DFT results

r2SCAN run on LaPd in Cmcm finished: density of states within about 0.2 eV of the Fermi energy = 0.751 states/eV per atom, mean Fermi velocity ⟨vF⟩ = 5.096 10⁵ m/s
SevenNet-0 (machine-learned potential) run on BeCu2SnSe2S2 in C2, no. 5 finished: Voigt–Reuss–Hill shear modulus = 22.58 GPa, Young's modulus (Voigt–Reuss–Hill average) = 60.86 GPa, highest Gamma-point phonon wavenumber of the calculated cell = 495.6 cm^-1, BeCu2SnSe4–BeCu2SnS4 mixing energy (I-4 endmembers as reference) = 9.150 meV atom⁻¹, Hill-averaged Poisson ratio = 0.348, isotropic aggregate VP = 4.454 km/s
r2SCAN run on CdSiO3 in Ibam (remark: without LO-TO splitting) finished: ω_max(Γ) = 997 cm^-1
HSE06 run on HgZn4Te5 in Imm2, no. 44 finished: calculated Eg (direct) = 1.597 eV